DFT results

SevenNet-l3i5 (machine-learned potential) gives C4 Hf3 Nb1 Ta4 (P1) an enthalpy of formation of -0.65 eV per atom.
DFT (r2SCAN) gives HfPt2Ni (P4/mmm) an atomic volume of 15.0 Å3/atom.
hybrid DFT (HSE06) predicts that Al1 As3 In4 Sb2 (Cm) has a computed bandgap of 0.41 eV.
DFT (r2SCAN) gives C1 Ta1 V2 (P6_3/mmc) a DOS near EF (about ±0.2 eV) of 1.005 states/eV per atom.
hybrid DFT (HSE06) predicts that BaCa2Ag (P4/mmm) has a θD from the mean sound velocity of 156.6 K.
SOGGA gives Cu1 Pd3 (P6_3/mmc) a c33 of 318.6 GPa, a c44 of 40.27 GPa, a Poisson's ratio (Voigt–Reuss–Hill average) of 0.373, a longitudinal sound velocity vl (polycrystalline) of 4.887 km/s, a shear sound speed (polycrystalline) of 2.201 km/s and a θD from the mean sound velocity of 309.1 K.
r²SCAN+rVV10 gives Mo1 S8 Sn2 Te1 (P3m1) an enthalpy of formation of -0.26 eV per atom.
DFT-PBEsol predicts that ScCu2GaO4 (P-3m1) (remark: without LO-TO splitting) has a highest Γ-point phonon frequency of 743 cm^-1.